Calculated properties

| Compound | Space group | System | Theory | Remark | Result |
|---|---|---|---|---|---|
| Ge4SSe3 | No. 2 | point defect Si(S), an ordered alloy, with the pure elements as reservoirs | HSE06 | not checked against measurements | formation energy with the Fermi level at midgap 2.36 eV; favoured charge state with the Fermi energy at the middle of the band gap -2 e; formation energy at the VBM for charge state +2 2.07 eV; formation energy at the VBM for charge state 0 2.61 eV; formation energy at the VBM for charge state -2 3.82 eV |
| Al7BN8 | Cm | Co on B's site, an ordered alloy, with the pure elements as reservoirs | r2SCAN with HSE06 band edges | not checked against measurements | formation energy with the Fermi level at midgap 1.21 eV; favoured charge state with the Fermi energy at the middle of the band gap -1 e |
| rhombohedral perovskite lanthanum aluminum oxide | - | point defect W(Al), with the pure elements as reservoirs | rev-vdW-DF2 with HSE06 band edges | not checked against measurements | formation energy with the Fermi level at midgap 3.52 eV; favoured charge state with the Fermi energy at the middle of the band gap 3 e |
| AlInP2 | No. 115 | point defect Rh(Al), with the pure elements as reservoirs | rev-vdW-DF2 with HSE06 band edges | a lower state may be missing; not checked against measurements | formation energy with the Fermi level at midgap 2.11 eV; favoured charge state with the Fermi energy at the middle of the band gap 0.00 e |
| Si2CN4 (silicon carbodiimide nitride) | No. 41 | point defect Ca(Si), with the pure elements as reservoirs | HSE06 | not checked against measurements | formation energy with the Fermi level at midgap 2.21 eV; favoured charge state with the Fermi energy at the middle of the band gap -2 e; formation energy at the VBM for charge state +4 2.37 eV; formation energy at the VBM for charge state +1 4.03 eV; formation energy at the VBM for charge state 0 5.07 eV; formation energy at the VBM for charge state -1 6.32 eV |
| ferroelectric LiTaO3 | R3c | Rh on Li's site, with the pure elements as reservoirs | rev-vdW-DF2 with HSE06 band edges | not checked against measurements | formation energy with the Fermi level at midgap 3.45 eV; favoured charge state with the Fermi energy at the middle of the band gap 2 e |
| Ge4SeS3 | P-1 | Re on Ge's site, an ordered alloy, on the 2i site with 2 S + 1 Se neighbours at a mean 2.48 Å, with the pure elements as reservoirs | rev-vdW-DF2 with HSE06 band edges | not checked against measurements | formation energy with the Fermi level at midgap 2.01 eV; favoured charge state with the Fermi energy at the middle of the band gap -1 e |
| CdMg3Te4 | No. 215 | point defect Bi(Cd), an ordered alloy, with the pure elements as reservoirs | r2SCAN+rVV10 with HSE06 band edges | not checked against measurements | formation energy with the Fermi level at midgap 1.61 eV; favoured charge state with the Fermi energy at the middle of the band gap 1 e |
| α-GeSe | Pnma | Ni on Ge's site, with the pure elements as reservoirs | HSE06 | a hybrid suits this metal reservoir poorly; not checked against measurements | formation energy with the Fermi level at midgap -0.10 eV |
| zircon-type ZrSiO4 | - | point defect Ti(Si), with the pure elements as reservoirs | HSE06 | a hybrid suits this metal reservoir poorly; not checked against measurements | formation energy with the Fermi level at midgap -0.02 eV; favoured charge state with the Fermi energy at the middle of the band gap 0.00 e; formation energy at the VBM for charge state +2 -0.32 eV; formation energy at the VBM for charge state 0 -0.02 eV; formation energy at the VBM for charge state -1 5.38 eV |
| B1 lead(II) selenide | - | point defect Na(i), with the pure elements as reservoirs | rev-vdW-DF2 with HSE06 band edges | a lower state may be missing; not checked against measurements | formation energy with the Fermi level at midgap 0.02 eV; favoured charge state with the Fermi energy at the middle of the band gap 1 e |
| rhombohedral barium titanium oxide | No. 160 | point defect Ta(i), with the pure elements as reservoirs | rev-vdW-DF2 with HSE06 band edges | a lower state may be missing; the guest may have taken a host atom's site; not checked against measurements | formation energy with the Fermi level at midgap -0.01 eV; favoured charge state with the Fermi energy at the middle of the band gap 4 e |
| Ga7AlAs8 | F-43m | Fe on Al's site, an ordered alloy, with the pure elements as reservoirs | r2SCAN with HSE06 band edges | not checked against measurements | formation energy with the Fermi level at midgap 1.93 eV; favoured charge state with the Fermi energy at the middle of the band gap -1 e |
| sphalerite (zinc(II) sulfide) | - | point defect Ge(S), with the pure elements as reservoirs | r2SCAN with HSE06 band edges | not checked against measurements | formation energy with the Fermi level at midgap 4.56 eV; favoured charge state with the Fermi energy at the middle of the band gap 0.00 e |
| Al3GaP4 | No. 215 | point defect Cu(i), an ordered alloy, with the pure elements as reservoirs | rev-vdW-DF2 with HSE06 band edges | a lower state may be missing; not checked against measurements | formation energy with the Fermi level at midgap 1.17 eV; favoured charge state with the Fermi energy at the middle of the band gap 1 e |
| zincblende boron monophosphide | - | point defect Rh(B), with the pure elements as reservoirs | rev-vdW-DF2 with HSE06 band edges | not converged with the cell's size; not checked against measurements | formation energy with the Fermi level at midgap 3.07 eV; favoured charge state with the Fermi energy at the middle of the band gap 0.00 e |
| rhombohedral LN | No. 161 | point defect Er(Li), with the pure elements as reservoirs | rev-vdW-DF2 with HSE06 band edges | the guest's 4f shell is frozen; not checked against measurements | formation energy with the Fermi level at midgap -4.25 eV; favoured charge state with the Fermi energy at the middle of the band gap 2 e |
| MgZn7Se8 | F-43m | interstitial Ta, an ordered alloy, with the pure elements as reservoirs | r2SCAN with HSE06 band edges | a lower state may be missing; not checked against measurements | formation energy with the Fermi level at midgap 3.45 eV; favoured charge state with the Fermi energy at the middle of the band gap 2 e |
| Al3N4Y | No. 8 | point defect Ce(Y), an ordered alloy, with the pure elements as reservoirs | r2SCAN with HSE06 band edges | not checked against measurements | formation energy with the Fermi level at midgap 0.66 eV; favoured charge state with the Fermi energy at the middle of the band gap 1 e |
| luzonite Ga3AlAs4 | P-43m | W on Al's site, an ordered alloy, with the pure elements as reservoirs | HSE06 | a hybrid suits this metal reservoir poorly; not checked against measurements | formation energy with the Fermi level at midgap 3.88 eV; favoured charge state with the Fermi energy at the middle of the band gap 1 e; formation energy at the VBM for charge state +1 3.04 eV; formation energy at the VBM for charge state 0 4.06 eV; formation energy at the VBM for charge state -1 5.52 eV |
| zincblende cadmium(II) telluride | No. 216 | point defect Li(i), with the pure elements as reservoirs | rev-vdW-DF2 with HSE06 band edges | a lower state may be missing; not checked against measurements | formation energy with the Fermi level at midgap -1.11 eV; favoured charge state with the Fermi energy at the middle of the band gap 1 e |
| orthorhombic antimony(III) selenide | - | point defect Be(Sb), on the 4c site with 6 Se neighbours at a mean 2.95 Å, with the pure elements as reservoirs | r2SCAN+rVV10 with HSE06 band edges | not checked against measurements | formation energy with the Fermi level at midgap -0.23 eV; favoured charge state with the Fermi energy at the middle of the band gap -1 e |
| stibnite antimony(III) sulfide | No. 62 | point defect Pd(Sb), on the 4c site with 5 S neighbours at a mean 2.70 Å, with the pure elements as reservoirs | rev-vdW-DF2 with HSE06 band edges | not checked against measurements | formation energy with the Fermi level at midgap 0.99 eV; favoured charge state with the Fermi energy at the middle of the band gap -1 e |
| Bi3SbTe6 | R-3m | interstitial P, an ordered alloy, with the pure elements as reservoirs | rev-vdW-DF2 with HSE06 band edges | a lower state may be missing; not checked against measurements | formation energy with the Fermi level at midgap 1.94 eV; favoured charge state with the Fermi energy at the middle of the band gap 1 e |
| 1T-hafnium disulphide | No. 164 | point defect Ir(Hf), with the pure elements as reservoirs | HSE06 | a hybrid suits this metal reservoir poorly; not checked against measurements | formation energy with the Fermi level at midgap 4.45 eV; favoured charge state with the Fermi energy at the middle of the band gap -1 e; formation energy at the VBM for charge state 0 5.20 eV; formation energy at the VBM for charge state -1 5.38 eV |
| ZnTe (zinc telluride) | No. 216 | point defect Fe(i), with the pure elements as reservoirs | HSE06 | a lower state may be missing; a hybrid suits this metal reservoir poorly; not checked against measurements | formation energy with the Fermi level at midgap 1.77 eV; favoured charge state with the Fermi energy at the middle of the band gap 1 e; formation energy at the VBM for charge state +2 0.33 eV; formation energy at the VBM for charge state +1 0.61 eV |
| 3R-MoS2 | R3m | Pt on Mo's site, with the pure elements as reservoirs | r2SCAN+rVV10 with HSE06 band edges | not checked against measurements | formation energy with the Fermi level at midgap 4.98 eV; favoured charge state with the Fermi energy at the middle of the band gap -1 e |
| S3SeZn4 | No. 215 | point defect Pd(Zn), an ordered alloy, with the pure elements as reservoirs | HSE06 | a hybrid suits this metal reservoir poorly; not checked against measurements | formation energy with the Fermi level at midgap 2.44 eV; favoured charge state with the Fermi energy at the middle of the band gap -1 e; formation energy at the VBM for charge state +1 2.09 eV; formation energy at the VBM for charge state 0 2.50 eV; formation energy at the VBM for charge state -1 3.96 eV; formation energy at the VBM for charge state -2 6.70 eV |
| AlAs4In3 | No. 215 | point defect Ca(Al), an ordered alloy, with the pure elements as reservoirs | r2SCAN+rVV10 with HSE06 band edges | not converged with the cell's size; not checked against measurements | formation energy with the Fermi level at midgap 0.12 eV; favoured charge state with the Fermi energy at the middle of the band gap -1 e |
| InAl3P4 | P-43m | interstitial Zn, an ordered alloy, with the pure elements as reservoirs | r2SCAN with HSE06 band edges | a lower state may be missing; not checked against measurements | formation energy with the Fermi level at midgap 1.81 eV; favoured charge state with the Fermi energy at the middle of the band gap 2 e |
| cubic SrTiO3 | Pm-3m | Er on Sr's site, with the pure elements as reservoirs | r2SCAN with HSE06 band edges | the guest's 4f shell is frozen; not checked against measurements | formation energy with the Fermi level at midgap -1.69 eV; favoured charge state with the Fermi energy at the middle of the band gap 1 e |
| zincite (zinc(II) oxide) | - | point defect B(O), with the pure elements as reservoirs | rev-vdW-DF2 with HSE06 band edges | an unsure finite-size correction; not checked against measurements | formation energy with the Fermi level at midgap 2.42 eV; favoured charge state with the Fermi energy at the middle of the band gap 3 e |